compound & symmetry & system & method & result & experiment \\
\hline
2H-SiC & P6₃mc, hexagonal & -1.2% uniaxial strain along [0001] & PET-MAD-S 1.6 (machine-learned potential) & average κ_L at room temperature 501.8 W m-1 K-1; κ_lat ⊥ c at room temperature 529.2 W m-1 K-1; c-axis lattice thermal conductivity at room temperature 446.9 W m-1 K-1; directionally averaged lattice thermal conductivity at room temperature without isotope scattering 552.6 W m-1 K-1 & unstrained SiC (4H, P63mc): thermal conductivity 345 W/(m K) (single crystal, along c, 300 K, semi-insulating); unstrained SiC (α, P63mc): thermal conductivity 490 W/(m K) (300 K), thermal conductivity 490 W/(m K) (in the basal plane) \\
beta-cristobalite SiO2 & I-42d & - & PET-OMAD-S (machine-learned potential) & average κ_L at room temperature 10.54 W m-1 K-1; κ_lat ⊥ c at room temperature 10.93 W m-1 K-1; c-axis lattice thermal conductivity at room temperature 9.757 W m-1 K-1; directionally averaged lattice thermal conductivity at room temperature without isotope scattering 10.56 W m-1 K-1 & SiO2 (amorphous, fused silica): thermal conductivity 1.34 W/(m K) (298 K); SiO2 (quartz, P3121): thermal conductivity 6.2 W/(m K) (in the basal plane); SiO2 (α-quartz, P3121): thermal conductivity 10.4 W/(m K) (single crystal, along c, 300 K) \\
SrMg₂N₂ (strontium magnesium nitride) & P3̄m1, trigonal & +1.6% uniaxial strain along [11-20] & PET-MAD-S 1.6 (machine-learned potential) & average κ_L at room temperature 9.569 W m-1 K-1; κ_lat ⊥ c at room temperature 10.43 W m-1 K-1; c-axis lattice thermal conductivity at room temperature 7.846 W m-1 K-1; directionally averaged lattice thermal conductivity at room temperature without isotope scattering 9.704 W m-1 K-1 & - \\
cubic antiperovskite Ca₃NSb & - & - & PET-OMAD-S (machine-learned potential) & average κ_L at room temperature 5.933 W m-1 K-1; directionally averaged lattice thermal conductivity at room temperature without isotope scattering 6.023 W m-1 K-1 & - \\